Simulation summary

According to r2SCAN on HSE06 geometries, a pair made of Ca at the Al position and Li at the Al position (CaAl–LiAl) in AlN (charge 0, spin 1/2, about C1 symmetry, nucleus: Ca with 5 N at 2.21 to 2.89 Å, part of the defect, 2.48 Å from the atom with the most spin) has a C$_{Q}$(⁴³Ca) of -1.48 MHz and a local spin population from Voronoi analysis of 0.013 electrons. According to rev-vdW-DF2, the reaction ScCp2Cl* → ScCpCl* + (Cp)* on Al/Sc-terminated Al3Sc(111) precovered with 10.3 H per nm² (2.03 nm² cell) (remark: this method missed its lab check on clean surfaces' barriers; DFT didn't follow the whole path; the clean surface's value is doubtful; it binds differently on the clean surface) has a transition-state energy relative to that on the clean surface, both referenced to the gas phase of 1.04 eV. According to ωB97M-V//ωB97X-D3(BJ), gaseous Te(OH)(OtBu) (name: (tert-butoxo)(hydroxo)tellurium) (remark: not checked against measurements) has a first vertical ionization energy of 8.11 eV, an adiabatic ionisation energy of 7.81 eV, an adiabatic EA of 1.06 eV and a negative-ion vertical detachment energy of 2.79 eV. At the HSE06 level, O-site N near the a-Al$_{2}$O$_{3}$/a-InGaZnO$_{4}$ interface (a-InGaZnO$_{4}$ side, 1.8 Å from interface 2, local coordination 2 In + 2 Zn) (remark: one site in one model; this method missed its lab check) shows a 14N isotropic hyperfine interaction at the main spin-bearing atom, charge state +4 of 41.5 MHz. At the B3LYP-D4/C-PCM level, the first activated complex in the rupture of the Hf-O bond of the HfO$_{2}$ model cluster Hf(OH)$_{3}$-OHf(OH)$_{3}$ by the F⁻ anion in aqueous medium (6 further explicit waters, etchant at 1 mol/L, a path on which the metal first binds the new group; at this point: Hf-F forms) shows a Hf-O bond distance (bond to the leaving group) of 2.213 angstrom, a magnitude of the imaginary vibrational frequency of 88 1/cm, a bond-forming Hf–F distance of 2.818 angstrom and a ∠(forming bond, bond to LG) of 62 °. According to DD-r2SCAN, interstitial Si (Si$_{\mathrm{i}}$) in Si (spin magnetic moments of 1 and 0 μB in charge states +1 and 0, respectively, metastable in charge state +1) (remark: one charge is never the lowest (negative U)) has a (+/0) charge transition level above the VBM of 0.39 eV and a (+/0) charge transition level below the CBM of 0.76 eV. According to PBEsol ΔSCF on r2SCAN+rVV10 geometries, a surface Al atom (bonded to 6 O; 1.7 Å below the adsorbate-free surface's top heavy atom) beside reacted HBr (split into Br (on Al) and H (on O)) on hydroxylated α-Al2O3(1-102), with 4.1 terminal OH and 4.1 bridging OH per nm² (coverage 0.82 per nm²) (remark: its lab check passed, but had no case like this; other products may be lower) has an Al 2p3/2 CLS relative to the substrate component of 0.29 eV. According to r2SCAN+rVV10//rev-vdW-DF2, the surface reaction Si$_{3}$H$_{8}$(a) → SiH$_{3}$SiH$_{2}$(a) + SiH$_{3}$(a) on Si-terminated Mo$_{3}$Si(110) with F preadsorbed at 14.8 atoms nm⁻² (simulation cell of 1.35 nm² in the surface plane) (remark: the same calculation in rev-vdW-DF2 missed its lab check on clean surfaces' barriers; the surface itself rearranges; the layer rearranges into a higher form than its reference, and a lower one may exist; the layer rearranges into a lower form than its reference; the layer has a lower arrangement that the search missed; counts from the reactant's rearranged layer; the top may be too high, as its layer is in a higher form than the reactant's; may include a further rebuilding of the surface; the barrier may be too low, as DFT didn't follow the whole path; an earlier saddle may be higher) has a reverse activation energy relative to the separately adsorbed products of 3.27 eV. According to harmonic transition-state theory on RPBE//rev-vdW-DF2, the reaction N2H4* → 2 NH2* on Ru(0001) precovered with 1.9 chd per nm² (1.59 nm² cell, chd: 1,3-cyclohexadiene) has a log10(k$_{f}$/s⁻¹) at 200 °C of 11.1, a log10(k$_{f}$/s⁻¹) at 300 °C of 11.5, a log10(k$_{f}$/s⁻¹) at 400 °C of 11.7 and a log10 of the reverse rate constant in s⁻¹ at 300 °C, per site at unit coverages of -5.2. According to HSE06, Pt on Mg's site in MgO (space group Fm-3m) (charge +1, spin 1/2, about D4h symmetry, nucleus: Mg with 6 O at 2.07 to 2.15 Å, 3.01 Å from the atom with the most spin, mean of 8 alike) (remark: the isotropic part lacks core polarization) has a ²⁵Mg principal hyperfine coupling constant of smallest magnitude of 0.42 MHz, an intermediate-magnitude principal value of the ²⁵Mg hyperfine tensor of 0.72 MHz and a ²⁵Mg principal hyperfine coupling constant of largest magnitude of 0.81 MHz. At the HISS level, Hf_Si near the HfO$_{2}$/Si(001) interface (2.7 Å into the Si from interface 2, the lower (001) face of Si against HfO2, at a site bonded to 4 Si, Fermi level at the VBM of Si, against hcp Hf and Si) (remark: one site in one model; not converged with the cell's size; a hybrid's energy for a metal is a doubtful reference; not checked against measurements) shows a formation energy for a defect charge of +1 of 2.03 eV and a formation energy for a defect charge of 0 of 2.06 eV. According to rev-vdW-DF2, the decomposition of surface-bound H$_{2}$ to 2 surface-bound hydrogen atoms on Ir(111) already carrying 5.8 I per nm² (simulation cell of 1.03 nm² in the surface plane) (remark: this method missed its lab check on clean surfaces' barriers; no saddle, as the path falls straight to the products; the top lies below the separated reactants or products) has a height of the proposed path's energy maximum above the individually adsorbed products of 0.82 eV and an E$_{max}$(proposed path) − E(gas-phase reactant) of -0.14 eV. At the transition-state theory with Eckart tunneling on CCSD(T)//ωB97X-D3(BJ) level, the gas-phase oxidative addition RhCl(PF3) + CH3OH → RhH(CH3O)Cl(PF3) (remark: the same calculation in ωB97M-V missed its lab check on rates; needs a change of spin, so may be far slower; another path, which needs no crossing of spins, may set the rate; may be far slower at low pressure; its basis overbinds saddles with such heavy atoms, so the barrier is probably too low) shows a log10 of the high-pressure rate constant k$_{∞}$ (cm³ molecule⁻¹ s⁻¹) on the singlet potential energy surface at T = 100 °C of -13.7, a log10 of the high-pressure rate constant k$_{∞}$ (cm³ molecule⁻¹ s⁻¹) on the singlet potential energy surface at T = 200 °C of -14.0, a log10 of the high-pressure rate constant k$_{∞}$ (cm³ molecule⁻¹ s⁻¹) on the singlet potential energy surface at T = 300 °C of -14.1 and a log10 of the high-pressure rate constant k$_{∞}$ (cm³ molecule⁻¹ s⁻¹) on the singlet potential energy surface at T = 400 °C of -14.1. At the transition-state theory with Eckart tunneling on ωB97M-V//ωB97X-D3(BJ) level, the gas-phase abstraction NbH3Cp2 + CH3 → NbH2Cp2 + CH4 (remark: not checked against measurements) shows a log10 of the per-collision reaction probability at 100 °C in the high-pressure limit of -4.4, a log10 of the per-collision reaction probability at 200 °C in the high-pressure limit of -4.2, a log10 of the per-collision reaction probability at 300 °C in the high-pressure limit of -4.1 and a log10 of the per-collision reaction probability at 400 °C in the high-pressure limit of -3.9. At the HSE06 ΔSCF level, a Ga atom (bonded to 3 As at 2.45 to 2.57 Å and 1 S at 2.52 Å; bonded to the added S; 2.6 Å into the In0.5Ga0.5As from the interface) at an As dangling bond (backed by one As, one Ga and one In) with S in place of the As (charge 0; 1.3 Å into the In0.5Ga0.5As from the interface) in a stack of Al2O3 on As-terminated In0.5Ga0.5As(001) (remark: atoms' shifts narrowly missed their lab check; one small model of the interface; the alloy is an ordered stand-in) shows a ΔBE(Ga 2p) vs. the interior average of defect-free In$_{0.5}$Ga$_{0.5}$As of 0.19 eV. According to G0W0@ωB97X-D3(BJ)//ωB97X-D3(BJ), gaseous Zn(NEt2)2 (name: bis(diethylamido)zinc) (remark: not checked against measurements) has a BE of occupied level 20 (levels counted from the highest, degeneracies grouped) of 19.5 eV, a BE of occupied level 21 (levels counted from the highest, degeneracies grouped) of 20.0 eV, a BE of occupied level 22 (levels counted from the highest, degeneracies grouped) of 22.8 eV, a BE of occupied level 23 (levels counted from the highest, degeneracies grouped) of 24.3 eV and a BE of occupied level 24 (levels counted from the highest, degeneracies grouped) of 27.0 eV. According to HSE06, a pair made of substitutional N and substitutional Sn (NGe–SnGe) in Ge (net magnetization 1 μB (q = 0), 0 μB (q = -1)) has a configuration coordinate displacement ΔQ for the 0/-1 transition of 7.07 amu^½ Å and a maximum atomic displacement between charge states 0 and -1 of 0.94 angstrom. According to PBEsol, the band of the antisymmetric C-H stretch of CH3 bonded to N (the highest in wavenumber of 3 such; 2 modes per cell) at the reacting site after the step SiMe2(NMe2)2 → SiMe2(NMe2)* + NMe2* on bare monoclinic HfO2(-111) (1.3 nm² cell) (remark: such values missed their lab check in r2SCAN+rVV10; the product may have lower forms) has a harmonic vibrational frequency (intensity-weighted average) of 3051 1/cm. At the r2SCAN+rVV10 on rescaled r2SCAN geometries level, one Cl atom captured by the Ti monovacancy in AlN$_{2}$Ti (space group I4$_{1}$/amd, tetragonal) (Cl, neighbour shell 6 N/3 Ti/1 Al, one Al sitting on an Ti site instead of its own) (remark: not checked against measurements; the small cell strains the interstitial, raising its energy; the lone vacancy reconstructs, with one Al atom moved from its own site to a site of Ti) shows a ZPE-uncorrected E$_{bind}$(Cl_i–vacancy) with attraction taken as positive of 1.82 eV and a trapping energy of interstitial chlorine at the vacancy (positive if trapping is favourable, including r2SCAN zero-point energy) of 1.82 eV. At the r2SCAN level, an additional O atom in a-ZrB$_{2}$ (single-cell result, most stable binding site, local environment Zr 2.15, 2.16, 2.16, 2.30, 2.49 Å, without zero-point energy) (remark: not checked against measurements; a most stable site has a host atom moved to another place, and a lower one may have been missed; a learned potential made the glass) shows a solution energy E$_{sol}$ at the lowest-energy site (per atom, referenced to triplet O$_{2}$ gas) of -4.18 eV. According to r2SCAN on HSE06 geometries, Rh at the Zr position (RhZr) in monoclinic O$_{2}$Zr (charge 0, spin 1/2, about C1 symmetry, nucleus: Zr with 7 O at 2.06 to 2.28 Å, 3.41 Å from the atom with the most spin) (remark: hardly checked against measurements for such a metal; the isotropic part is numerically unsure by about 3 MHz; the isotropic part lacks core polarization; in a test radical the isotropic part was over 25% off the all-electron value) has a ⁹¹Zr Fermi contact term A$_{iso}$ of -6.08 MHz. According to r2SCAN+rVV10, polar orthorhombic (Pca21) ZrO$_{2}$ with C on 1.56% of the anion sites and compensating vacancies on 1.56% of the O sites (fully relaxed Zr$_{32}$CO$_{62}$ supercell) has a mean Z* of Zr of 5.36 e, a mean Z* of O of -2.71 e and a mean Z* of C of -3.53 e. According to RPBE ΔSCF on r2SCAN+rVV10 geometries, a C atom (in C9H15Pt; bonded to 3 H and Pt; 4.4 Å above the adsorbate-free surface's top heavy atom; one of 2 alike) of the adsorbed product of the step Pt(MeCp)Me3 → C9H15Pt* + H* (Pt(MeCp)Me3 dissociates at a C-H bond of the ring's methyl) on (2×2) phase of fcc-site O on Pt(111) at 1/4 ML coverage (0.94 nm⁻² coverage) (remark: not checked against measurements; the program warned about the relaxation's electronic state; the product may have lower forms; a charge-transfer final state, so the main line may lie higher) has a C 1s binding energy plus the adsorbate-free surface's work function, minus the 1s binding energy of C bonded to 3 H and Pt in gas-phase Pt(MeCp)Me3 of 0.03 eV. According to r2SCAN, an additional F atom in a-TaC (averaged over structural models) (remark: not checked against measurements; a site's energy may be too low, if the glass itself settled; a most stable site has a host atom moved to another place, and a lower one may have been missed; an unconverged hop may be higher; leaves out a cell with no converged saddle; a learned potential made the glass) has a ZPE correction to E$_{D}$ of 0.00 eV.